Simulation summary

| crystal | symmetry | method | formation energy per atom [eV per atom] | experiment |
|---|---|---|---|---|
| BaCaBi4O8 | R3m | r2SCAN | -1.72 | - |
| TlPd6V | P4/mmm | r2SCAN | -0.28 | - |
| FrZnCmTe3 | Cmcm | r2SCAN+rVV10 | -1.23 | - |
| YMgZn2Ga2 | P-3m1 | r2SCAN | -0.45 | - |
| MoWBiNaO8 | I-4 | r2SCAN | -2.10 | - |
| Dy2S2ICl | Pmm2 | r2SCAN+rVV10 | -2.31 | - |
| rutile-type CaBr2 | P42/mnm | r2SCAN+rVV10 | -2.29 | CaBr2 (Pnnm): formation enthalpy -161.3 kcal/mol, or -2.332 eV/atom |
| SrAgAsO4 | Cmcm | r2SCAN | -1.81 | - |